First-principles data

compound	case	functional	remark	result
bare monoclinic HfO2(001)	surface O atom (bonded to 3 Hf; 1.7 Å below the surface's top heavy atom; one of 4 alike)	HSE06 ΔSCF on r²SCAN+rVV10 geometries	its lab check passed, but had no case like this; the surface is metastable, as it has a lower form	vacuum-referenced O 1s core-level binding energy calibrated against one experimental peak 536.33 eV; E<sub>B</sub>(O 1s) − E<sub>B</sub>(substrate O 1s) 0.28 eV
a-InGaZnO<sub>4</sub> with OH coverage of 6.9 nm⁻²	surface O atom (bonded to H and Zn, and to Si of the adsorbate; donating an H bond to O; 0.8 Å below the adsorbate-free surface's top heavy atom; one of 2 alike) beside intact adsorbed Si2Cl6, θ = 0.86 nm⁻²	HSE06 ΔSCF on r²SCAN+rVV10 geometries	its lab check passed, but had no case like this; one small patch, and a learned potential made the glass; the surface is metastable, as it has a lower form; at best metastable, as a reacted form is lower; a bond of the surface opens	O 1s core-electron binding energy (CEBE) from the adsorbate-free substrate's vacuum level on a scale anchored to one measured line 536.93 eV; E<sub>B</sub>(O 1s) − E<sub>B</sub>(substrate O 1s) 2.39 eV
(101)-oriented α-cristobalite SiO<sub>2</sub> with a single-silanol surface concentration of 4.9 × 10¹⁴ cm⁻²	surface O atom (bonded to H and Si, and to B of the adsorbate; donating an H bond to O; 0.1 Å below the adsorbate-free surface's top heavy atom) beside intact adsorbed BBr3, θ = 0.61 nm⁻²	HSE06 ΔSCF on r²SCAN+rVV10 geometries	its lab check passed, but had no case like this	O 1s core-electron binding energy (CEBE) from the adsorbate-free substrate's vacuum level on a scale anchored to one measured line 540.17 eV; E<sub>B</sub>(O 1s) − E<sub>B</sub>(substrate O 1s) 2.22 eV
bare MgO(100)	surface O atom (bonded to 4 Mg, and to Si of the adsorbate; 0.6 Å above the adsorbate-free surface's top heavy atom) beside intact adsorbed Si2Cl6, coverage 0.71 per nm²	HSE06 ΔSCF on r²SCAN+rVV10 geometries	its lab check passed, but had no case like this; a bond of the surface opens	O 1s core-electron binding energy (CEBE) from the adsorbate-free substrate's vacuum level on a scale anchored to one measured line 535.84 eV; E<sub>B</sub>(O 1s) − E<sub>B</sub>(substrate O 1s) 2.15 eV
(001)Si/Si<sub>2</sub>N<sub>2</sub>O structure	mean line of the regular O atoms inside the amorphous Si2N2O in a stack	r²SCAN ΔSCF on HSE06 geometries	one small model of the interface	binding energy of the oxygen 1s core level with respect to the top of the silicon valence band, calibrated on one measured line 531.83 eV
fluorinated monoclinic ZrO2(001), with 7.5 bridging F per nm²	surface O atom (bonded to 4 Zr; 2.5 Å below the surface's top heavy atom; one of 8 alike)	r²SCAN ΔSCF on r²SCAN+rVV10 geometries	its lab check passed, but had no case like this	vacuum-referenced O 1s core-level binding energy calibrated against one experimental peak 536.50 eV; E<sub>B</sub>(O 1s) − E<sub>B</sub>(substrate O 1s) 0.37 eV; initial-state O 1s chemical shift referenced to the substrate signal 0.20 eV; O 1s XPS shift due to final-state effects, measured from the substrate's own peak 0.17 eV
Mo(110), with half a layer of O in threefold hollows (2×1)	surface O atom (bonded to 3 Mo, and to Ga of the adsorbate; 0.2 Å above the adsorbate-free surface's top heavy atom; one of 2 alike) beside reacted GaEt3 (split into C4H10Ga (on O) and C2H5 (on Mo)), coverage 0.89 per nm²	PBEsol ΔSCF on r²SCAN+rVV10 geometries	its lab check passed, but had no case like this; other products may be lower	O 1s BE (vs. E<sub>F</sub>, one-point calibration to experiment) 530.90 eV
bare α-Al2O3(0001)	O atom (bonded to C and Si, and to Al of the surface) of intact adsorbed Si(OEt)4, coverage 0.73 per nm²	HSE06 ΔSCF on r²SCAN+rVV10 geometries	its lab check passed, but had no case like this	O 1s core-electron binding energy (CEBE) from the adsorbate-free substrate's vacuum level on a scale anchored to one measured line 538.93 eV; E<sub>B</sub>(O 1s) − E<sub>B</sub>(substrate O 1s) 3.70 eV